Computed values

Compound & Case & Theory & Remark & Result \\
\hline
AlF* → Al* + F* on Rh(111) & - & rev-vdW-DF2 & this method missed its lab check & E$_{a}$ from the adsorbed reactant 2.24 eV; TS energy vs. gas-phase reactant -0.93 eV \\
splitting of CH$_{3}$CO* into CH$_{3}$* and CO* on the (0001) face of ruthenium with preadsorbed oxygen at 13.8 × 10¹⁴ cm⁻² & 1.02 nm² cell & optB88-vdW//rev-vdW-DF2 & the same calculation in rev-vdW-DF2 missed its lab check on clean surfaces' barriers; the layer rearranges into a higher form than its reference, and a lower one may exist & E$_{a}$ from the adsorbed reactant 1.24 eV; reverse barrier height, E$_{b}$,rev, from products at infinite separation on the surface 0.70 eV; coverage-induced shift of the transition-state energy from its clean-surface value, both relative to the gas phase 1.66 eV \\
CH$_{3}$CH$_{2}$CH$_{3}$* → CH$_{3}$CH$_{2}$CH$_{2}$* + H* on Mo(111) & - & r2SCAN+rVV10//rev-vdW-DF2 & the same calculation in rev-vdW-DF2 missed its lab check & E$_{a}$ from the adsorbed reactant 0.59 eV; TS energy vs. gas-phase reactant 0.07 eV \\
CH$_{2}$CH(O)CHCH* → CH$_{2}$CH(O)CHC* + H* on Ir(111) & - & optB88-vdW//rev-vdW-DF2 & the same calculation in rev-vdW-DF2 missed its lab check & E$_{a}$ from the adsorbed reactant 0.21 eV \\
*SiCl$_{2}$CH$_{3}$ → *CH$_{3}$ + *SiCl$_{2}$ on the Si-terminated (112) facet of tetragonal-phase MoSi$_{2}$ & - & optB88-vdW//rev-vdW-DF2 & the same calculation in rev-vdW-DF2 missed its lab check; only an estimate, as no saddle converged & E$_{a}$ from the adsorbed reactant 1.14 eV \\
Al(CH$_{3}$)ClF(ads) → Al(CH$_{3}$)Cl(ads) + F(ads) on RhAl(110) with mixed Al/Rh termination & - & RPBE//rev-vdW-DF2 & - & E$_{a}$ from the adsorbed reactant 0.64 eV; TS energy vs. gas-phase reactant -0.35 eV \\
the reaction SiH2I2* → SiH2I* + I* on Si-terminated CoSi2(111) precovered with 16.1 Si per nm² & 1.12 nm² cell & optB88-vdW//rev-vdW-DF2 & the same calculation in rev-vdW-DF2 missed its lab check on clean surfaces' barriers & E$_{a}$ from the adsorbed reactant 0.49 eV; reverse barrier height, E$_{b}$,rev, from products at infinite separation on the surface 1.56 eV; TS energy vs. gas-phase reactant -0.12 eV; coverage-induced shift of the transition-state energy from its clean-surface value, both relative to the gas phase 0.05 eV \\
reaction N2* → 2 N* on Ni/Si-terminated NiSi(010) (axes b < a < c) & - & r2SCAN+rVV10//rev-vdW-DF2 & the same calculation in rev-vdW-DF2 missed its lab check; a much lower path may exist & E$_{a}$ from the adsorbed reactant 1.58 eV; TS energy vs. gas-phase reactant 1.17 eV \\
reaction Al(Me-amd)I2* → Al(Me-amd)I* + I* on Al-terminated θ-CuAl2(001) & Me-amd: N,N'-dimethylacetamidinate & optB88-vdW//rev-vdW-DF2 & the same calculation in rev-vdW-DF2 missed its lab check & E$_{a}$ from the adsorbed reactant 0.08 eV; TS energy vs. gas-phase reactant -2.07 eV \\
AlBrI_ads → AlBr_ads + I_ads on aluminum-terminated Al$_{3}$Ta(110) & - & optB88-vdW//rev-vdW-DF2 & the same calculation in rev-vdW-DF2 missed its lab check & E$_{a}$ from the adsorbed reactant 0.55 eV \\
MoOBr_ads → MoBr_ads + O_ads on silicon-terminated Mo$_{3}$Si(110) & - & optB88-vdW//rev-vdW-DF2 & the same calculation in rev-vdW-DF2 missed its lab check & E$_{a}$ from the adsorbed reactant 0.86 eV \\
the reaction Ti(CH3)F3* → TiF3* + CH3* on Al-terminated γ-TiAl(110) & - & RPBE//rev-vdW-DF2 & - & E$_{a}$ from the adsorbed reactant 0.96 eV \\
dissociation of SiCl$_{2}$OC(CH$_{3}$)(CHC(CH$_{3}$)(O))* into SiClOC(CH$_{3}$)(CHC(CH$_{3}$)(O))* and Cl* on Si-terminated PtSi(011) (lattice parameters b < a < c) & - & RPBE//rev-vdW-DF2 & the barrier may be far too high, as the path may not begin at the reactant's lowest pose & E$_{a}$ from the adsorbed reactant 0.53 eV \\
elementary step *BO → *B + *O on the Si-terminated tetragonal WSi$_{2}$(112) surface & - & RPBE//rev-vdW-DF2 & the surface itself rearranges; a lower path, on which other bonds change too, may exist; the barrier may be too low, as DFT didn't follow the whole path & E$_{a}$ from the adsorbed reactant 1.86 eV \\
bond scission of adsorbed SiIN(CH$_{3}$)$_{2}$ that gives N(CH$_{3}$)$_{2}$* and SiI* on the Si-terminated (10$\bar{1}$2) surface of NbSi$_{2}$ & - & rev-vdW-DF2 & this method missed its lab check & E$_{a}$ from the adsorbed reactant 0.40 eV \\
Mo(NH$_{3}$)(PF$_{3}$)$_{2}$* → Mo(NH$_{2}$)(PF$_{3}$)$_{2}$* + H* on the Mo/N-terminated β-Mo$_{2}$N(001) surface & - & rev-vdW-DF2 & this method missed its lab check & E$_{a}$ from the adsorbed reactant 0.91 eV \\
reaction TiCpCl* → Ti(Cp)* + Cl* on Si-terminated TiSi(210) (axes b < c < a) & - & r2SCAN+rVV10//rev-vdW-DF2 & the same calculation in rev-vdW-DF2 missed its lab check; the top lies below the separated reactants or products & E$_{a}$ from the adsorbed reactant 0.89 eV \\
SiCl* → Cl* + Si* on the Si-terminated (111) surface of NiSi$_{2}$ & - & rev-vdW-DF2 & this method missed its lab check; the barrier may be too low, as DFT didn't follow the whole path & E$_{a}$ from the adsorbed reactant 0.34 eV \\
reaction CoCp(CO)2* → CoCp(CO)* + CO* on Co/Si-terminated CoSi(100) & - & RPBE//rev-vdW-DF2 & - & E$_{a}$ from the adsorbed reactant 0.53 eV; TS energy vs. gas-phase reactant -0.26 eV \\
reaction Ir(Me-amd)* → Ir(CH3NC(CH3)NCH2)* + H* on Al/Ir-terminated IrAl(110) & Me-amd: N,N'-dimethylacetamidinate & rev-vdW-DF2 & this method missed its lab check & E$_{a}$ from the adsorbed reactant 0.46 eV \\
C$_{2}$H$_{4}$_ads → CH$_{2}$CH_ads + H_ads on silicon-terminated Mo$_{5}$Si$_{3}$(110) & - & RPBE//rev-vdW-DF2 & - & E$_{a}$ from the adsorbed reactant 0.96 eV; TS energy vs. gas-phase reactant 0.04 eV \\
reaction Ru(CH3C(O)CC(CH3)O)(acac)(CO)2* → Ru(acac)(CO)2* + CH3C(O)CC(CH3)O* on Al-terminated RuAl(100) & acac: acetylacetonate & rev-vdW-DF2 & this method missed its lab check; a bond is so stretched that an adsorbate may be little more than its pieces; the barrier may be too low, as DFT didn't follow the whole path & E$_{a}$ from the adsorbed reactant 0.48 eV \\
H transfer from adsorbed cyclo[CH(SiH$_{3}$)CHCHCHCH] to the Si-terminated IrSi(011) surface (indexed with b < a < c) to form adsorbed cyclo[CH(SiH$_{2}$)CHCHCHCH] & - & r2SCAN+rVV10//rev-vdW-DF2 & the same calculation in rev-vdW-DF2 missed its lab check; it probably has a faster way to split; DFT didn't follow the whole path & E$_{a}$ from the adsorbed reactant 0.90 eV; TS energy vs. gas-phase reactant -1.17 eV \\
surface reaction BHOC(CF$_{3}$)(CHC(CF$_{3}$)(O))(ads) → hfac(ads) + BH(ads) on Cu(111) & hfac: hexafluoroacetylacetonate & optB88-vdW//rev-vdW-DF2 & the same calculation in rev-vdW-DF2 missed its lab check & E$_{a}$ from the adsorbed reactant 1.06 eV \\
SiHF$_{3}$* ⟶ SiHF$_{2}$* + F* at the Ni-terminated (100) facet of δ-phase Ni$_{2}$Si (lattice constants b < a < c) & - & optB88-vdW//rev-vdW-DF2 & the same calculation in rev-vdW-DF2 missed its lab check; it probably has a faster way to split & E$_{a}$ from the adsorbed reactant 0.80 eV; TS energy vs. gas-phase reactant -0.19 eV \\
elementary step acac* → CH$_{3}$C(O)CHC(CH$_{2}$)O* + H* on the (111) surface of nickel & acac: acetylacetonate & rev-vdW-DF2 & this method missed its lab check & E$_{a}$ from the adsorbed reactant 0.72 eV \\
dissociation of adsorbed SiH$_{3}$ into adsorbed SiH$_{2}$ and adsorbed H on the Si-terminated (021) surface of C49-TiSi$_{2}$ (indexed with a < c < b) & - & rev-vdW-DF2 & this method missed its lab check & E$_{a}$ from the adsorbed reactant 0.55 eV \\
the reaction Sc(C2H5)Cl2* → ScCl2* + C2H5* on Al/Sc-terminated Al3Sc(111) & - & r2SCAN+rVV10//rev-vdW-DF2 & the same calculation in rev-vdW-DF2 missed its lab check; a stray imaginary mode, so a lower structure may lie near & E$_{a}$ from the adsorbed reactant 0.58 eV \\
Co(NO)* ⟶ Co* + NO* dissociation on the mixed Al/Co-terminated (110) facet of CoAl & - & optB88-vdW//rev-vdW-DF2 & the same calculation in rev-vdW-DF2 missed its lab check; the saddle has no imaginary mode on a rigid slab; an earlier saddle may be higher & E$_{a}$ from the adsorbed reactant 0.30 eV \\
Al(CH$_{3}$CH(CH$_{2}$)CH$_{3}$)(Me-amd)* → Al(Me-amd)* + CH$_{3}$CH(CH$_{2}$)CH$_{3}$* on the Al/Ni-terminated NiAl(110) surface & Me-amd: N,N'-dimethylacetamidinate & optB88-vdW//rev-vdW-DF2 & the same calculation in rev-vdW-DF2 missed its lab check & E$_{a}$ from the adsorbed reactant 0.92 eV \\
CH$_{3}$F* → CH$_{3}$* + F* on W(110) & - & r2SCAN+rVV10//rev-vdW-DF2 & the same calculation in rev-vdW-DF2 missed its lab check & E$_{a}$ from the adsorbed reactant 0.81 eV; TS energy vs. gas-phase reactant 0.35 eV \\
reaction CH$_{3}$CH$_{2}$C* → CH$_{3}$CHC* + H* on Ru/Si-terminated CsCl-type RuSi(110) & - & RPBE//rev-vdW-DF2 & - & E$_{a}$ from the adsorbed reactant 0.51 eV \\